Calculated properties

## Lu<sub>2</sub>Ni<sub>2</sub>Al (space group Immm)
r2SCAN results
theoretical band gap: 0.00 eV

## CsLiTiCl<sub>6</sub> (space group P312)
HSE06 results
theoretical band gap: 3.67 eV

## Li<sub>2</sub>ScHfPd<sub>2</sub>In<sub>2</sub> (space group P-4m2)
r2SCAN results
theoretical band gap: 0.00 eV

## BaRu2Sn2B (space group P4/mmm)
r2SCAN results
theoretical band gap: 0.00 eV

## TiCoCuSn (space group F-43m)
HSE06 results
theoretical band gap: 0.00 eV

## rock-salt EuSe
HSE06 results
theoretical band gap: 0.56 eV
measured: band gap = 1.8 eV (298 K)

## NiCuBi (space group P4/nmm)
HSE06 results
theoretical band gap: 0.00 eV

## BiCuRuO<sub>5</sub> (space group C2/c)
r2SCAN+U results
theoretical band gap: 0.23 eV

## Hg3Ni3PdO8 (space group C2/m)
r2SCAN+U results
theoretical band gap: 0.72 eV

## CuCoS<sub>2</sub> (space group R-3m)
HSE06 results
theoretical band gap: 1.32 eV

## Sc<sub>6</sub>PS<sub>4</sub> (space group Cmcm)
r2SCAN results
theoretical band gap: 0.00 eV

## V2Mo2Al (space group C2/m)
r2SCAN results
theoretical band gap: 0.00 eV

## AgPbPuCl6 (space group P42nm)
r2SCAN+U results
theoretical band gap: 2.04 eV

## Ba4Rh2In3 (space group C2/m)
r2SCAN results
theoretical band gap: 0.00 eV

## Na<sub>4</sub>P<sub>2</sub>S<sub>6</sub> (space group C2/m)
GW (G0W0 from r2SCAN) results
theoretical band gap: 4.89 eV

## Ba<sub>2</sub>LaMnSe<sub>5</sub> (space group Cmc2<sub>1</sub>)
HSE06 results
theoretical band gap: 0.72 eV